First-principles data

With DFT-r2SCAN, we obtain for CaAg6Sn6 in #71 a Ca 3d PDOS at E_F (states/eV/Ca atom) of 0.30, an Ag 4d PDOS at E_F (states/eV/Ag atom) of 0.056, a Sn 5s PDOS at E_F (states/eV/Sn atom) of 0.092 and a Sn 5p PDOS at E_F (states/eV/Sn atom) of 0.41.
Calculations on CaRu2C2 in #139 with DFT-r2SCAN yield a Ca 3d PDOS at E_F (states/eV/Ca atom) of 0.18, a Ru 4d PDOS at E_F (states/eV/Ru atom) of 0.44 and a C 2p PDOS at E_F (states/eV/C atom) of 0.25.
With DFT-r2SCAN, we obtain for Ca3YHf2As6 in #12 a Ca 3d PDOS at E_F (states/eV/Ca atom) of 0.10, an Y 4d PDOS at E_F (states/eV/Y atom) of 0.10, a Hf 5d PDOS at E_F (states/eV/Hf atom) of 0.11, an As 4s PDOS at E_F (states/eV/As atom) of 0.003 and an As 4p PDOS at E_F (states/eV/As atom) of 0.33.
Calculations on SrAgAl3 in #107 with DFT-r2SCAN yield a Sr 4d PDOS at E_F (states/eV/Sr atom) of 0.38, an Ag 4d PDOS at E_F (states/eV/Ag atom) of 0.052 and an Al 3p PDOS at E_F (states/eV/Al atom) of 0.32.
Calculations on Pd2RuSe2 in #72 with DFT-r2SCAN yield a Pd 4d PDOS at E_F (states/eV/Pd atom) of 0.25, a Ru 4d PDOS at E_F (states/eV/Ru atom) of 0.73 and a Se 4p PDOS at E_F (states/eV/Se atom) of 0.18.
With DFT-r2SCAN, we obtain for ZrTi2Ge in Cmcm a Zr 4d PDOS at E_F (states/eV/Zr atom) of 0.70, a Ti 3d PDOS at E_F (states/eV/Ti atom) of 1.30, a Ge 4s PDOS at E_F (states/eV/Ge atom) of 0.013 and a Ge 4p PDOS at E_F (states/eV/Ge atom) of 0.11.
With DFT-r2SCAN, we obtain for Ag2AuBi in #123 an Ag 4d PDOS at E_F (states/eV/Ag atom) of 0.046, an Au 5d PDOS at E_F (states/eV/Au atom) of 0.071, a Bi 6s PDOS at E_F (states/eV/Bi atom) of 0.027 and a Bi 6p PDOS at E_F (states/eV/Bi atom) of 0.56.
Calculations on La4Bi2SbTe in #10 with r²SCAN+rVV10 yield a Te 5s PDOS at E_F (states/eV/Te atom) of 0.002 and a Te 5p PDOS at E_F (states/eV/Te atom) of 0.044.
With DFT-r2SCAN, we obtain for EuPdIn in #62 a Eu 5d PDOS at E_F (states/eV/Eu atom) of 0.53, a Eu 4f PDOS at E_F (states/eV/Eu atom) of 0.87, a Pd 4d PDOS at E_F (states/eV/Pd atom) of 0.19, an In 5s PDOS at E_F (states/eV/In atom) of 0.047 and an In 5p PDOS at E_F (states/eV/In atom) of 0.64.
With DFT-r2SCAN, we obtain for Zr10CoBi6 in #162 a Zr 4d PDOS at E_F (states/eV/Zr atom) of 1.12, a Co 3d PDOS at E_F (states/eV/Co atom) of 0.59, a Bi 6s PDOS at E_F (states/eV/Bi atom) of 0.013 and a Bi 6p PDOS at E_F (states/eV/Bi atom) of 0.085.
Calculations on TiAu2 in #139 with DFT-r2SCAN yield a Ti 3d PDOS at E_F (states/eV/Ti atom) of 1.01 and an Au 5d PDOS at E_F (states/eV/Au atom) of 0.046.
With DFT-r2SCAN, we obtain for Nb6PdAu in #65 a Nb 4d PDOS at E_F (states/eV/Nb atom) of 0.93, a Pd 4d PDOS at E_F (states/eV/Pd atom) of 0.50 and an Au 5d PDOS at E_F (states/eV/Au atom) of 0.20.
With DFT-r2SCAN, we obtain for ordered Zr2Sn0.5Si0.5C in #187 a Zr 4d PDOS at E_F (states/eV/Zr atom) of 0.46, a Sn 5s PDOS at E_F (states/eV/Sn atom) of 0.009, a Sn 5p PDOS at E_F (states/eV/Sn atom) of 0.12, a Si 3p PDOS at E_F (states/eV/Si atom) of 0.29 and a C 2p PDOS at E_F (states/eV/C atom) of 0.042.
With r²SCAN+rVV10, we obtain for AgSn2GeTe4 in P2/m a Te 5p PDOS at E_F (states/eV/Te atom) of 0.28.
With DFT-r2SCAN, we obtain for Ba2AgTl3 in #8 a Ba 5d PDOS at E_F (states/eV/Ba atom) of 0.65, an Ag 4d PDOS at E_F (states/eV/Ag atom) of 0.046, a Tl 6s PDOS at E_F (states/eV/Tl atom) of 0.031 and a Tl 6p PDOS at E_F (states/eV/Tl atom) of 0.63.
Calculations on Rh5Ge3 in #55 with DFT-r2SCAN yield a Rh 4d PDOS at E_F (states/eV/Rh atom) of 0.81, a Ge 4s PDOS at E_F (states/eV/Ge atom) of 0.034 and a Ge 4p PDOS at E_F (states/eV/Ge atom) of 0.18.
With DFT-r2SCAN, we obtain for PuAl4 in #74 a Pu 6d PDOS at E_F (states/eV/Pu atom) of 0.36, a Pu 5f PDOS at E_F (states/eV/Pu atom) of 2.07 and an Al 3p PDOS at E_F (states/eV/Al atom) of 0.17.
With DFT-r2SCAN, we obtain for Sc3Zr3IrTe2 in #189 a Sc 3d PDOS at E_F (states/eV/Sc atom) of 1.21, a Zr 4d PDOS at E_F (states/eV/Zr atom) of 1.00, an Ir 5d PDOS at E_F (states/eV/Ir atom) of 0.53, a Te 5s PDOS at E_F (states/eV/Te atom) of 0.011 and a Te 5p PDOS at E_F (states/eV/Te atom) of 0.051.
Calculations on SrCu2Al in #194 with DFT-r2SCAN yield a Sr 4d PDOS at E_F (states/eV/Sr atom) of 0.48, a Cu 3d PDOS at E_F (states/eV/Cu atom) of 0.10 and an Al 3p PDOS at E_F (states/eV/Al atom) of 0.65.
Calculations on Pd5AgAu4 in P4/mmm with DFT-r2SCAN yield a Pd 4d PDOS at E_F (states/eV/Pd atom) of 0.59, an Ag 4d PDOS at E_F (states/eV/Ag atom) of 0.056 and an Au 5d PDOS at E_F (states/eV/Au atom) of 0.13.
Calculations on Sc4Pt2Ag in #166 with DFT-r2SCAN yield a Sc 3d PDOS at E_F (states/eV/Sc atom) of 0.79, a Pt 5d PDOS at E_F (states/eV/Pt atom) of 0.16 and an Ag 4d PDOS at E_F (states/eV/Ag atom) of 0.13.
With DFT-r2SCAN, we obtain for La2Mg4PdAg in #38 a La 5d PDOS at E_F (states/eV/La atom) of 1.10, a La 4f PDOS at E_F (states/eV/La atom) of 0.091, a Pd 4d PDOS at E_F (states/eV/Pd atom) of 0.089 and an Ag 4d PDOS at E_F (states/eV/Ag atom) of 0.027.
Calculations on Ti12CoAl3 in #123 with DFT-r2SCAN yield a Ti 3d PDOS at E_F (states/eV/Ti atom) of 1.11, a Co 3d PDOS at E_F (states/eV/Co atom) of 0.63 and an Al 3p PDOS at E_F (states/eV/Al atom) of 0.16.
With r²SCAN+U, we obtain for tetragonal La4310 a La 5d PDOS at E_F (states/eV/La atom) of 0.003, a La 4f PDOS at E_F (states/eV/La atom) of 0.004, a Ni 3d PDOS at E_F (states/eV/Ni atom) of 0.17 and an O 2p PDOS at E_F (states/eV/O atom) of 0.11.
Calculations on NiCu8Au2 in C2/m with DFT-r2SCAN yield a Ni 3d PDOS at E_F (states/eV/Ni atom) of 0.83, a Cu 3d PDOS at E_F (states/eV/Cu atom) of 0.11 and an Au 5d PDOS at E_F (states/eV/Au atom) of 0.078.
With DFT-r2SCAN, we obtain for Y5Co2Sb in #69 an Y 4d PDOS at E_F (states/eV/Y atom) of 0.54, a Co 3d PDOS at E_F (states/eV/Co atom) of 0.32, a Sb 5s PDOS at E_F (states/eV/Sb atom) of 0.006 and a Sb 5p PDOS at E_F (states/eV/Sb atom) of 0.066.
Calculations on Ti2FePt in P4/mmm with DFT-r2SCAN yield a Ti 3d PDOS at E_F (states/eV/Ti atom) of 0.58, a Fe 3d PDOS at E_F (states/eV/Fe atom) of 0.34 and a Pt 5d PDOS at E_F (states/eV/Pt atom) of 0.31.
With DFT-r2SCAN, we obtain for Sc8CAs3Te4 in R-3m a Sc 3d PDOS at E_F (states/eV/Sc atom) of 0.77, a C 2p PDOS at E_F (states/eV/C atom) of 0.048, an As 4s PDOS at E_F (states/eV/As atom) of 0.004, an As 4p PDOS at E_F (states/eV/As atom) of 0.063, a Te 5s PDOS at E_F (states/eV/Te atom) of 0.005 and a Te 5p PDOS at E_F (states/eV/Te atom) of 0.082.
With DFT-r2SCAN, we obtain for Ti5Ta5Ge6 in Amm2 a Ti 3d PDOS at E_F (states/eV/Ti atom) of 1.05, a Ta 5d PDOS at E_F (states/eV/Ta atom) of 0.82, a Ge 4s PDOS at E_F (states/eV/Ge atom) of 0.020 and a Ge 4p PDOS at E_F (states/eV/Ge atom) of 0.098.
With DFT-r2SCAN, we obtain for CeNi5In in #194 a Ce 5d PDOS at E_F (states/eV/Ce atom) of 0.30, a Ce 4f PDOS at E_F (states/eV/Ce atom) of 1.38, a Ni 3d PDOS at E_F (states/eV/Ni atom) of 0.79, an In 5s PDOS at E_F (states/eV/In atom) of 0.065 and an In 5p PDOS at E_F (states/eV/In atom) of 0.35.
Calculations on BaNiAl6 in P4/mmm with DFT-r2SCAN yield a Ba 5d PDOS at E_F (states/eV/Ba atom) of 0.36, a Ni 3d PDOS at E_F (states/eV/Ni atom) of 0.17 and an Al 3p PDOS at E_F (states/eV/Al atom) of 0.23.
With DFT-r2SCAN, we obtain for Ba3Ni2Sn7 in #65 a Ba 5d PDOS at E_F (states/eV/Ba atom) of 0.49, a Ni 3d PDOS at E_F (states/eV/Ni atom) of 0.69, a Sn 5s PDOS at E_F (states/eV/Sn atom) of 0.067 and a Sn 5p PDOS at E_F (states/eV/Sn atom) of 0.52.